Calculated properties

| Crystal | Space group | System | Functional | Remark | Result |
|---|---|---|---|---|---|
| Sn$_{3}$Ge$_{2}$Si$_{7}$ | Cm, #8 | germanium-site carbon (C$_{\mathrm{Ge}}$) (next to 4 Si), on 1 of 6 sublattice sites | r²SCAN+SOC | - | electronic density of states near the Fermi level (within about 0.4 eV) 0.117 states/eV per atom |
| (010) BaPb$_{4}$Se$_{5}$ surface | Immm, #71 | thickness t = 6.2 Å | PBEsol | - | calculated band gap E$_{g}$ 1.16 eV |
| Mg$_{12}$AuIn$_{3}$ | P4/mmm, #123 | indium-site lead (Pb$_{\mathrm{In}}$) (site 1 of 2), on 1 of 6 sublattice sites | WC | doubtful: it includes the strain energy of another functional's geometry | substitution energy 0.06 eV |
| NiCu$_{6}$Zn | P4/mmm, #123 | copper-site platinum (Pt$_{\mathrm{Cu}}$) (site 1 of 2), on 1 of 24 sublattice sites | HSE06 | - | substitution energy -0.76 eV |
| Tl3OAt | P63/mmc | - | PBEsol | - | m$_{h}$* (harmonic average over directions) 0.269 m_e; shear modulus (VRH average) 13.23 GPa; E$_{Hill}$ 33.53 GPa; c$_{11}$ 41.29 GPa; c$_{12}$ 16.69 GPa |
| ordered Sn$_{0.5}$Si$_{2.5}$Ge$_{2}$C | P1, #1 | neutral antisite tin on the germanium sublattice (Sn$_{\mathrm{Ge}}$) (site 2 of 4), supercell size: 24 atoms | v2-sregTM | doubtful: the cells may differ in a second way, such as a distortion that only some of them made, so their differences needn't come from the stated change | electronic density of states near the Fermi level (within about 0.4 eV) 0.203 states/eV per atom |
| Bi3Te2S | P-3m1 | Cr substituting for Bi (next to 3 Bi), 1 in 18 | rVV10 | - | length of lattice vector a 4.374 Å; unit-cell edge length c 23.62 Å; average of the 3 shortest interatomic distances from the doping site 2.938 Å; ΔV$_{atom}$/V$_{atom}$ -2.166 % |
| ordered BaTe$_{0.5}$Se$_{0.5}$S | Pm, #6 | - | rev-vdW-DF2 | - | volume per atom 31.4 A^3/atom |
| Ag$_{2}$Cu$_{2}$Al$_{3}$ | R3m, #160 | neutral silver vacancy defect (Vac$_{\mathrm{Ag}}$) (next to 9 Ag and 3 Cu), 28-atom supercell, referenced to the pure elements | MS-PBEl | doubtful: it includes the strain energy of another functional's geometry | formation energy E$_{f}$ 0.89 eV |
| CrMoAs2 | Pmc21 | (010) surface, 6.2 Å film | HSEsol | doubtful: it includes the strain energy of another functional's geometry | E$_{surf}$ 2.57 J/m² |
| fergusonite lanthanum niobate | C2/c, #15 | niobium-site palladium (Pd$_{\mathrm{Nb}}$), on 1 of 4 sublattice sites | HSE06 | - | cell spin magnetic moment 1 Bohr magnetons; largest single-site spin moment (m$_{max}$) 0.326 Bohr magnetons |
| CaNi4Sb2 | P42/mnm | (100) surface, 11.3 Å film | r2SCAN | - | work function φ 3.86 eV |
| Y$_{2}$S$_{2}$Se | Immm, #71 | sulfur-site arsenic (As$_{\mathrm{S}}$), on 1 of 14 sublattice sites | PET-OMat-S (machine-learned potential) | - | substitution energy 2.80 eV |
| ordered In$_{0.625}$Ga$_{0.375}$Te$_{0.5}$Se$_{0.5}$ | Cm, #8 | - | r²SCAN+D3(BJ) | - | electron effective mass 0.23 m_e |
| (001) Mg$_{5}$In$_{2}$Sn$_{2}$ surface | C2/m, #12 | thickness t = 12.4 Å | r2SCAN | - | work function φ 3.70 eV |
| La$_{8}$N$_{2}$P$_{4}$BiSb | Amm2, #38 | - | PBEsol | - | ΔE$_{f}$ -1.39 eV atom⁻¹ |
| (10$\bar{1}$0) Sc$_{3}$CoAl$_{3}$Sn$_{2}$ surface | P$\bar{6}$2m, #189 | thickness t = 6.0 Å | HSE06 | - | work function φ 4.05 eV |
| Pt7ZnSi2 | I4/mmm | neutral Si interstitial, 30-atom cell, from the pure elements | optB88-vdW | doubtful: it includes the strain energy of another functional's geometry | formation energy E$_{f}$ 1.36 eV |
| (100) Sr$_{5}$Ca$_{2}$ surface | C2/c, #15 | thickness t = 9.1 Å | PET-OMAD-S (machine-learned potential) | - | E$_{surf}$ 0.39 J/m² |
| In$_{6}$P$_{5}$As | Pm, #6 | neutral phosphorus vacancy defect (Vac$_{\mathrm{P}}$) (site 5 of 5), 24-atom supercell, referenced to the pure elements | rSCAN | doubtful: it includes the strain energy of another functional's geometry | formation energy E$_{f}$ 2.76 eV |
| CaPdIn$_{2}$ | - | (001)-oriented film, roughly 8 Å in thickness, outermost In sites occupied by Sn | vdW-DF-cx | - | calculated band gap E$_{g}$ 0.00 eV |
| Mg3Zn5O8 | R3m | Sb substituting for Mg (site 3 of 3), 1 in 9 | r2SCAN | - | length of lattice vector a 3.247 Å; unit-cell edge length c 63.54 Å; average of the 4 shortest interatomic distances from the doping site 2.303 Å; ΔV$_{atom}$/V$_{atom}$ 2.397 % |
| Rb$_{3}$NbSe$_{2}$Te$_{2}$ | Fmm2, #42 | - | HSE06 | - | volume per atom 41.2 A^3/atom |
| Bi$_{2}$Sb$_{4}$Se$_{3}$Te$_{6}$ | P3m1, #156 | - | r²SCAN+D3(BJ) | - | calculated largest E$_{g}$ near the Fermi energy 0.276 eV; calculated energy gap between occupied and unoccupied states 0.276 eV |